{"compound": "GeTe2", "space_group": "P41212", "method": "HSE06", "volume per atom [Å³/atom]": 35.2}
{"compound": "Li2 Mn1 Se4 Sn1", "space_group": "I-4", "system": "neutral Se vacancy (V(Se)), 32-atom cell, from the pure elements", "method": "HSE06", "remark": "doubtful: it includes the strain energy of another functional's geometry", "E_f [eV]": 2.07}
{"compound": "Al3 As4 Ga1", "space_group": "Cm", "system": "neutral interstitial As (As(i)), 32-atom cell, from the pure elements", "method": "PET-OMat-S (machine-learned potential)", "E_f [eV]": 3.21}
{"compound": "Al5 Ni1 Pt3", "space_group": "P3m1", "system": "Pb at the Al position (Pb(Al)) (site 4 of 5), 1 in 20", "method": "MS-PBEl", "DOS within ~0.4 eV of EF [states/eV per atom]": 0.519}
{"compound": "WNi6Ga", "space_group": "P4/mmm", "system": "Si substituting for Ga, 1 in 4", "method": "PBEsol", "substitution energy E_sub [eV]": -0.27}
{"compound": "Sr2CaRuO6", "space_group": "P21/c", "system": "Ir substituting for Ru, 1 in 4", "method": "PBEsol", "remark": "doubtful", "substitution energy E_sub [eV]": 0.43}
{"compound": "Ba2 Ca7", "space_group": "P-31m", "system": "(10-10) face, 11.9 Å film", "method": "PBEsol", "surface energy γ [J/m^2]": 0.51}
{"compound": "C1 N2 Ta6", "space_group": "P-3m1", "method": "r²SCAN+SOC", "DOS within ~0.4 eV of EF [states/eV per atom]": 0.382}
{"compound": "In5 Rh1", "space_group": "Pmma", "system": "neutral In vacancy (V(In)) (site 1 of 4), 24-atom cell", "method": "r²SCAN+SOC", "DOS within ~0.4 eV of EF [states/eV per atom]": 0.418}
{"compound": "N7 Nb1 Ti3 Zr3", "space_group": "Cm", "system": "H at the N position (H(N)) (site 1 of 7), 1 in 21", "method": "MACE-MPA-0 (machine-learned potential)", "substitution energy E_sub [eV]": 2.04}
{"compound": "Ca1 Ir1 O3", "space_group": "P6322", "system": "Sb at the Ir position (Sb(Ir)), 1 in 6", "method": "LDA", "remark": "doubtful: it includes the strain energy of another functional's geometry", "substitution energy E_sub [eV]": -0.71}
{"compound": "Al4 In1 Sb5", "space_group": "I-4m2", "method": "optB88-vdW", "theoretical largest eigenvalue gap in the neighborhood of the Fermi level [eV]": 0.936, "theoretical HOMO-LUMO gap [eV]": 0.936}
{"compound": "Al1 Fe3 Ga1", "space_group": "R-3m", "system": "(10-11) face, 12.5 Å film", "method": "r²SCAN", "remark": "doubtful", "work function φ [eV]": 4.36}
{"compound": "PdZrAs2", "system": "(100) film, about 8 Å thick (on the ordered crystal's own axes), with Zn for the outermost Pd", "method": "PBEsol", "DOS within ~0.2 eV of EF [states/eV per atom]": 0.513}
{"compound": "Nb1 Si2 Ti2", "space_group": "P4/mbm", "method": "PBEsol", "volume per atom [Å³/atom]": 15.0}
{"compound": "In4P3As", "space_group": "P3m1", "system": "(11-20) surface, 10.5 Å film", "method": "r²SCAN", "surface energy γ [J/m^2]": 0.60}